First-principles data

At the PET-OMat-S (machine-learned potential) level, orthorhombic Li2MgIr3Ni3Ga3 (Imm2) shows a transverse speed of sound in a polycrystal of 2.487 km/s and an elastic Debye temperature of 353.1 K.

According to MACE-MPA-0 (machine-learned potential), monoclinic potassium hafnium zirconium telluride K3Hf2ZrTe6 (Cm) has a transverse speed of sound in a polycrystal of 1.696 km/s and an elastic Debye temperature of 177.2 K.

At the MACE-MPA-0 (machine-learned potential) level, orthorhombic intermetallic Pt4AgTiCu4 (Pmmm) shows a transverse speed of sound in a polycrystal of 2.107 km/s and an elastic Debye temperature of 289.2 K.

At the PET-MAD-S 1.6 (machine-learned potential) level, monoclinic Pd2Cl5F3 (Cm) shows a transverse speed of sound in a polycrystal of 2.023 km/s and an elastic Debye temperature of 250.8 K.

At the DFT (PBEsol) level, CsYMgSe3 (Cmcm) shows a transverse speed of sound in a polycrystal of 1.868 km/s and an elastic Debye temperature of 197.4 K.

According to PET-OMAD-S (machine-learned potential), CoPt3Si8 (Pm-3m) has a transverse speed of sound in a polycrystal of 2.181 km/s and an elastic Debye temperature of 298.1 K.

According to PET-OMat-S (machine-learned potential), orthorhombic intermetallic Ta3W2Mo (Cmmm) has a transverse speed of sound in a polycrystal of 2.161 km/s and an elastic Debye temperature of 281.3 K.

At the r2SCAN meta-GGA level, WRhO4 (Cmmm) shows a transverse speed of sound in a polycrystal of 3.436 km/s and an elastic Debye temperature of 516.5 K.

According to DFT (PBEsol), monoclinic Ag2HgCl2Br2 (C2) has a transverse speed of sound in a polycrystal of 0.778 km/s and an elastic Debye temperature of 84.98 K.

At the PET-OMat-S (machine-learned potential) level, orthorhombic intermetallic HfV2Al2In2 (Imm2) shows a transverse speed of sound in a polycrystal of 2.901 km/s and an elastic Debye temperature of 367.8 K.

At the DFT (PBEsol) level, tetragonal Gd2AsO2 (I4/mmm) shows a transverse speed of sound in a polycrystal of 2.054 km/s and an elastic Debye temperature of 260.3 K.

According to DFT (PBEsol), rhombohedral ordered In0.2Ga0.4Al0.4N (R3m) has a transverse speed of sound in a polycrystal of 4.152 km/s and an elastic Debye temperature of 605.2 K.

According to DFT (PBEsol), cubic SrBrCl (F-43m) has a transverse speed of sound in a polycrystal of 1.683 km/s and an elastic Debye temperature of 181.4 K.

At the PET-OMAD-S (machine-learned potential) level, Na8SeS3 (Pm-3m) shows a transverse speed of sound in a polycrystal of 2.740 km/s and an elastic Debye temperature of 315.9 K.

At the PET-OMAD-S (machine-learned potential) level, Hf3Ti3In2 (C222) shows a transverse speed of sound in a polycrystal of 2.317 km/s and an elastic Debye temperature of 286.8 K.

According to EAM (force field), tetragonal intermetallic Pt2FePd5 (I4/mmm) has a transverse speed of sound in a polycrystal of 2.154 km/s and an elastic Debye temperature of 298.5 K.

According to PET-MAD-S 1.6 (machine-learned potential), monoclinic Ba3Sr3AsP2Br3 (Cm) has a transverse speed of sound in a polycrystal of 2.047 km/s and an elastic Debye temperature of 206.5 K.

At the DFT (PBEsol) level, orthorhombic ordered Mg0.4Cd0.6S0.2Se0.8 (Imm2) shows a transverse speed of sound in a polycrystal of 1.843 km/s and an elastic Debye temperature of 207.0 K.

According to DFT (PBEsol), Cd3ZnTe4 (Pmm2) has a transverse speed of sound in a polycrystal of 1.656 km/s and an elastic Debye temperature of 173.4 K.

At the HSE06 hybrid DFT level, orthorhombic cesium platinum sulfide Cs2PtS2 (Immm) shows a transverse speed of sound in a polycrystal of 1.668 km/s and an elastic Debye temperature of 179.7 K.

At the MACE-MPA-0 (machine-learned potential) level, orthorhombic intermetallic Ta2TiNi6Al3 (Immm) shows a transverse speed of sound in a polycrystal of 2.332 km/s and an elastic Debye temperature of 332.3 K.

At the DFT (PBEsol) level, tetragonal intermetallic AgPd2Sn (P4/mmm) shows a transverse speed of sound in a polycrystal of 1.492 km/s and an elastic Debye temperature of 198.7 K.

According to HSE06 hybrid DFT, orthorhombic intermetallic W2IrRh (Pmm2) has a transverse speed of sound in a polycrystal of 3.051 km/s and an elastic Debye temperature of 414.6 K.

At the HSE06 hybrid DFT level, orthorhombic francium cesium rhodium fluoride FrCsRhF5 (Pmmm) shows a transverse speed of sound in a polycrystal of 1.636 km/s and an elastic Debye temperature of 190.1 K.